Simulation summary

Crystal & Space group & Method & Remark & Excess enthalpy over a mechanical mixture of Pm$\bar{3}$n Mn$_{3}$Si and Pm$\bar{3}$n W$_{3}$Si [meV per atom] \\
\hline
rhombohedral Mn$_{3}$W$_{3}$Si$_{2}$ & #155 & hybrid DFT (HSE06) & doubtful: a missing or small moment may come from starting with too little spin, or none & 566.7 \\